Calculations on SiHMe3 adsorbed on bare Si(100), with buckled dimers (p(2×2)) (molecular adsorption, coverage 0.85 nm⁻²) with RPBE-D3//r2SCAN+rVV10 (remark: the same calculation in r2SCAN+rVV10 missed its lab check) yield an adsorption energy (negative if bound) of -0.73 eV. With r2SCAN with semicore states, we obtain for an O atom (bonded to 3 In at 2.06 to 2.11 Å) (the higher in coupling of 2 such) in In-Ga-Zn oxide (amorphous, 10:1:1 metal atomic ratio) (undefected host, quenched structure no. 1) (remark: such values missed their lab check; a learned potential made the glass) a quadrupole coupling C_Q of ¹⁷O of 5.98 MHz. Calculations on a free-standing (010) slab of monoclinic (P21/c) Hf₀.₅Zr₀.₅O₂ with 6 cation layers (Hf/Zr alternating plane by plane, after adsorption of 1 HF per side per 27 Å² cell) with r2SCAN+rVV10 (remark: not checked against measurements; sensitive to the arrangement of H; the k-mesh can miss a band edge) yield an electron affinity (from the bulk band edge, mean of both faces) of 3.58 eV. With CCSD(T)//ωB97X-D3(BJ), we obtain for gas-phase CHClBrI fragmenting into CHClI and atomic bromine (remark: not checked against measurements) a bond dissociation energy at 0 K of 2.48 eV. Calculations on wurtzite Al₀.₇₅Sc₀.₂₅N containing 8.33 at.% yttrium relative to total cations ((0001)-oriented film at 0% epitaxial strain, biaxial, one Al₃₂Sc₁₂Y₄N₄₈ special quasirandom structure, uniform switching through the hexagonal layered (h-BN-type) phase) with r2SCAN (remark: not checked against measurements) yield a switching barrier of 283.7 meV per formula unit and an energy of the reversed state relative to the start, with the dopants left in place of 14.1 meV per formula unit. Calculations on an O atom (bonded to 1 Ti at 1.94 Å and 2 Hf at 2.02 to 2.29 Å; 5.2 Å from the defect's centre; 2.0 Å into the monoclinic HfO2(010) from the electrode's outer plane) at an O vacancy (4.3 Å into the monoclinic HfO2(010) from the electrode's outer plane) in a stack of monoclinic HfO₂(010) sandwiched between TiN(001) electrodes with an excess of 3.7 O atoms/nm² with r2SCAN ΔSCF (remark: atoms' shifts narrowly missed their lab check; one small model of the interface; includes a wider rearrangement of the stack; the shift's zero is unsure by a few tenths of an eV) yield a core-level O 1s binding-energy shift (relative to the mean line 3 to 5.5 Å from the metal in the monoclinic HfO2(010) without the defect) of -0.57 eV. With HSE06, we obtain for an interstitial iron atom (Feᵢ) in GaN (charge +2, spin 2, about Cs symmetry, nucleus: Ga with 4 N at 1.85 to 2.07 Å and 1 Fe at 2.40 Å, 2.4 Å from the atom with the most spin, mean of 2 alike) (remark: the isotropic part lacks core polarization) an isotropic ⁶⁹Ga hyperfine coupling a of -20.0 MHz and an axial ⁶⁹Ga hyperfine coupling b (A∥ = a + 2b) of 0.97 MHz. Calculations on an isolated Ti⁰–Nb⁰ atom pair (lowest state found, referenced to the free atoms) with scalar-relativistic Hartree-Fock (remark: not checked against measurements) yield an interaction energy (1.2 Å apart) of 46.91 eV, an interaction energy (1.3 Å apart) of 30.16 eV, an interaction energy (1.4 Å apart) of 19.17 eV, an interaction energy (1.5 Å apart) of 12.44 eV, an interaction energy (1.6 Å apart) of 8.431 eV and an interaction energy (1.8 Å apart) of 4.608 eV.